DFT results

r2SCAN meta-GGA predicts that Mo4NbTa5 (space group P4/mmm, #123) has a DOS(E_F) of 0.85 per eV per atom.
r2SCAN meta-GGA predicts that alpha-BiLi has a DOS(E_F) of 0.31 per eV per atom.
r2SCAN meta-GGA gives Ag9Au2Ba3 (space group Immm, #71) a DOS(E_F) of 0.32 per eV per atom.
r2SCAN meta-GGA gives CuIn2S4 (space group Fd-3m, #227) a DOS(E_F) of 0.63 per eV per atom.
r2SCAN meta-GGA predicts that LaNi3 (space group R-3m) has a DOS(E_F) of 0.87 per eV per atom.
r2SCAN meta-GGA predicts that Cu6PdZn2 (space group Immm, #71) has a DOS(E_F) of 0.31 per eV per atom.
r2SCAN meta-GGA gives Nb2PdPt9 (space group P4/mmm) a DOS(E_F) of 0.57 per eV per atom.
r2SCAN meta-GGA predicts that CuPSiZr (space group P4/nmm, #129) has a DOS(E_F) of 0.14 per eV per atom.
r2SCAN meta-GGA predicts that Ag3Cs4F10 (space group I4/mmm, #139) has a DOS(E_F) of 0.23 per eV per atom.
r2SCAN meta-GGA predicts that AuMnPtZn (space group I-4m2, #119) has a DOS(E_F) of 0.24 per eV per atom.
r2SCAN meta-GGA predicts that AuCu5Zn6 (space group Cmmm, #65) has a DOS(E_F) of 0.24 per eV per atom.
r2SCAN meta-GGA predicts that Co2Ti3Zn3 (space group P-62m, #189) has a DOS(E_F) of 0.53 per eV per atom.
r2SCAN meta-GGA predicts that Co3La2NiSi4 (space group P-4m2, #115) has a DOS(E_F) of 0.57 per eV per atom.
r2SCAN meta-GGA predicts that Co3Cu3Se8 (space group R-3m, #166) has a DOS(E_F) of 0.48 per eV per atom.
r2SCAN meta-GGA predicts that AgIn3Sr2Zn4 (space group P-4m2, #115) has a DOS(E_F) of 0.48 per eV per atom.
r2SCAN meta-GGA predicts that Pd4AgP (space group C2/c) has a DOS(E_F) of 0.35 per eV per atom.